DFT results

Formula; Symmetry; Method; Result
intermetallic Pt2AuZn2; P4/mbm, no. 127; r2SCAN; "permittivity at 633 nm (ε1) -8.2; permittivity at 633 nm (ε2) 14"
mercury zinc oxide HgZn3O4; Pmn2_1, no. 31; r2SCAN; "gap slope with pressure -1.8 meV/GPa; theoretical gap slope with log volume 0.24 eV; theoretical least direct gap slope with log volume 0.24 eV; hydrostatic bulk modulus 134 GPa"
nickel aluminum antimonide Ni6AlSb; P4/mmm, no. 123; r2SCAN; "mean Bader charge (Ni) -0.40 e; mean Bader charge (Al) 2.00 e; mean Bader charge (Sb) 0.38 e"
aluminum titanium oxide Al2TiO5; Cmc2_1, no. 36; r2SCAN; distance to the next valence band 0.00 eV
CsTlSiS3; P-1; r2SCAN+rVV10; "energy above hull 0.0 meV/atom; cohesive energy 3.90 eV/atom; density 4.33 g/cm³; formation energy with spin-orbit coupling -1.012 eV/atom"
CdMnLa2As2O2; P-4m2, no. 115; r2SCAN shifted to the HSE06 gap; "refractive index at long wavelengths 2.97; electronic permittivity 8.81; refractive index at 589 nm 3.57; birefringence at long wavelengths 0.172; birefringence at 589 nm 0.371; onset of direct absorption at 1 per μm 1.95 eV"
cesium rubidium gadolinium oxide CsRbGd2O4; P-6m2, no. 187; r2SCAN; "electron mass (in the ab plane) 0.47 m_e; electron mass (along c) 4.1 m_e"
hafnium indium nitride Hf6InN; R-3, no. 148; r2SCAN; theoretical band gap with spin-orbit coupling 0.00 eV